Simulation summary

## gaseous WClBr2, name: dibromochlorotungsten
r2SCAN-D4//ωB97X-D3(BJ) results
remark: not checked against measurements
vertical ionization energy: 8.04 eV
VEA: 1.49 eV
EA_ad: 1.89 eV
negative-ion vertical detachment energy: 2.53 eV

## gaseous SrI, name: strontium monoiodide
ωB97M-V//ωB97X-D3(BJ) results
remark: not checked against measurements; the neutral has a lower form
vertical ionization energy: 5.49 eV
adiabatic ionization potential: 5.53 eV
EA_ad: 1.32 eV

## gaseous GeMe3(OiPr), name: isopropoxytrimethylgermane
B2GP-PLYP-D3(BJ)//ωB97X-D3(BJ) results
remark: not checked against measurements
vertical ionization energy: 9.23 eV
adiabatic ionization potential: 8.76 eV

## gaseous WF4Cl, name: chlorotetrafluorotungsten
B2GP-PLYP-D3(BJ)//ωB97X-D3(BJ) results
remark: not checked against measurements
vertical ionization energy: 9.13 eV
adiabatic ionization potential: 8.77 eV
VEA: 1.69 eV
EA_ad: 2.53 eV
negative-ion vertical detachment energy: 3.11 eV

## gaseous YCp, name: (cyclopentadienyl)yttrium
B2GP-PLYP-D3(BJ)//ωB97X-D3(BJ) results
remark: not checked against measurements; a ground state's spin is unsure
vertical ionization energy: 5.53 eV
adiabatic ionization potential: 5.50 eV
VEA: 0.24 eV
EA_ad: 0.31 eV

## gaseous P2, name: diphosphorus
B2GP-PLYP-D3(BJ)//ωB97X-D3(BJ) results
vertical ionization energy: 10.58 eV

## gaseous SiCl3(NH2), name: aminotrichlorosilane
CCSD(T)//ωB97X-D3(BJ) results
remark: not checked against measurements
vertical ionization energy: 10.80 eV
adiabatic ionization potential: 10.08 eV
EA_ad: 0.27 eV
negative-ion vertical detachment energy: 2.56 eV

## gaseous InBr3(PMe3), name: tribromo(trimethylphosphine)indium
B2GP-PLYP-D3(BJ)//ωB97X-D3(BJ) results
remark: not checked against measurements
vertical ionization energy: 9.34 eV
ionization energy (adiabatic, cation in loosely held pieces): 8.77 eV
EA_ad: 1.44 eV
negative-ion vertical detachment energy: 2.61 eV

## gaseous ScEtCl2, name: dichloro(ethyl)scandium
B2GP-PLYP-D3(BJ)//ωB97X-D3(BJ) results
remark: not checked against measurements
vertical ionization energy: 9.28 eV
adiabatic ionization potential: 8.41 eV
VEA: 0.63 eV
adiabatic electron affinity EA_ad (anion undergoes rearrangement): 1.11 eV
VDE (rearranged anion): 1.51 eV

## gaseous Si(OH)3(OMe), name: trihydroxy(methoxy)silane
r2SCAN-D4//ωB97X-D3(BJ) results
remark: not checked against measurements
vertical ionization energy: 10.27 eV
adiabatic ionization potential: 9.58 eV

## gaseous SnHCl2, name: dichlorohydridotin
B2GP-PLYP-D3(BJ)//ωB97X-D3(BJ) results
remark: not checked against measurements
vertical ionization energy: 9.18 eV
adiabatic ionization potential: 8.21 eV
VEA: 2.53 eV
EA_ad: 3.26 eV
negative-ion vertical detachment energy: 3.70 eV

## gaseous GaCl2(NMe2), name: dichloro(dimethylamido)gallium
PBE0-D3(BJ)//ωB97X-D3(BJ) results
vertical ionization energy: 8.66 eV

## gaseous MoO2(NEtMe), name: (ethylmethylamido)dioxomolybdenum
B2GP-PLYP-D3(BJ)//ωB97X-D3(BJ) results
remark: not checked against measurements
vertical ionization energy: 7.93 eV
adiabatic ionization potential: 7.58 eV
VEA: 1.27 eV
EA_ad: 1.45 eV
negative-ion vertical detachment energy: 1.43 eV

## gaseous SiFClI2, name: chlorofluorodiiodosilane
r2SCAN-D4//ωB97X-D3(BJ) results
remark: this method's mean absolute error is over its lab check's limit
vertical ionization energy: 9.46 eV

## gaseous Te(SH), name: (sulfanyl)tellurium
ωB97M-V//ωB97X-D3(BJ) results
remark: not checked against measurements
vertical ionization energy: 8.56 eV
VEA: 1.86 eV
EA_ad: 2.00 eV
negative-ion vertical detachment energy: 2.03 eV

## gaseous Ge(NH2)4, name: tetraaminogermane
PBE0-D3(BJ)//ωB97X-D3(BJ) results
remark: not checked against measurements
vertical ionization energy: 8.78 eV
adiabatic ionization potential: 8.32 eV

## gaseous NbCl5, name: niobium pentachloride
CCSD(T)//ωB97X-D3(BJ) results
remark: not checked against measurements
vertical ionization energy: 11.23 eV
adiabatic ionization potential: 10.22 eV
VEA: 2.88 eV
EA_ad: 3.22 eV
negative-ion vertical detachment energy: 3.38 eV

## gaseous SnH3Et, name: ethyltrihydridotin
PBE0-D3(BJ)//ωB97X-D3(BJ) results
remark: not checked against measurements
vertical ionization energy: 9.81 eV
ionization energy (adiabatic, cation in loosely held pieces): 8.45 eV

## gaseous PCl2(SMe), name: dichloro(methanethiolato)phosphine
B2GP-PLYP-D3(BJ)//ωB97X-D3(BJ) results
remark: not checked against measurements
vertical ionization energy: 9.65 eV
adiabatic ionization potential: 8.87 eV
EA_ad: 1.18 eV
negative-ion vertical detachment energy: 2.98 eV

## gaseous NFBr, name: bromofluoronitrogen
CCSD(T)//ωB97X-D3(BJ) results
remark: not checked against measurements
vertical ionization energy: 10.42 eV
adiabatic ionization potential: 10.31 eV
VEA: 1.30 eV
adiabatic electron affinity (AEA) with the anion as a loose complex of fragments: 1.94 eV
vertical detachment energy of the anion (weakly bound fragments): 3.28 eV

## gaseous Mo(MeCp)(CO)2, name: dicarbonyl(methylcyclopentadienyl)molybdenum
B2GP-PLYP-D3(BJ)//ωB97X-D3(BJ) results
vertical ionization energy: 7.13 eV

## gaseous HfF4(CO), name: carbonyltetrafluorohafnium
ωB97M-V//ωB97X-D3(BJ) results
remark: not checked against measurements; probably too low, as the hole spreads too widely
vertical ionization energy: 14.15 eV

## gaseous Si(iBu)F2, name: difluoro(isobutyl)silicon
CCSD(T)//ωB97X-D3(BJ) results
remark: not checked against measurements
vertical ionization energy: 8.48 eV
adiabatic ionization potential: 7.05 eV
VEA: 0.97 eV
negative-ion vertical detachment energy: 2.30 eV

## gaseous BH2(NHMe), name: (methylamino)borane
r2SCAN-D4//ωB97X-D3(BJ) results
remark: this method's mean absolute error is over its lab check's limit
vertical ionization energy: 10.11 eV